{"compound": "Li2TaNbO6", "space_group": "R3", "method": "optB88-vdW", "remark": "doubtful", "electron effective mass [m_0]": 1.37}